Calculations on Zn₁₁PtSr [C2/m] with DFT-r2SCAN yield an unscreened free-carrier plasma energy ħω_p of 5.38 eV, a lowest principal unscreened plasma frequency of 4.48 eV, a lowest plasmon excitation energy of 12.05 eV, a plasmonic quality factor −ε_1/ε_2 at 633 nm of 0.67, a solar absorptance α_s (opaque) of 26 % and a VLT (10 nm film) of 21 %.
With DFT-r2SCAN, we obtain for Pd2SnP [Pnma] an unscreened free-carrier plasma energy ħω_p of 4.14 eV, a lowest principal unscreened plasma frequency of 2.78 eV, a lowest plasmon excitation energy of 17.35 eV, a plasmonic quality factor −ε_1/ε_2 at 633 nm of 0.27, a solar absorptance α_s (opaque) of 37 % and a VLT (10 nm film) of 22 %.
Calculations on La2Zn2Ga [Cmmm] with DFT-r2SCAN yield an unscreened free-carrier plasma energy ħω_p of 3.97 eV, a lowest principal unscreened plasma frequency of 3.44 eV, a lowest plasmon excitation energy of 12.41 eV, a plasmonic quality factor −ε_1/ε_2 at 633 nm of 0.15, a solar absorptance α_s (opaque) of 39 % and a VLT (10 nm film) of 23 %.
Calculations on Zn₄AuNi₂ [I4/mmm] with DFT-r2SCAN yield an unscreened free-carrier plasma energy ħω_p of 5.66 eV, a lowest principal unscreened plasma frequency of 4.20 eV, a lowest plasmon excitation energy of 12.31 eV, a plasmonic quality factor −ε_1/ε_2 at 633 nm of 0.61, a solar absorptance α_s (opaque) of 31 % and a VLT (10 nm film) of 31 %.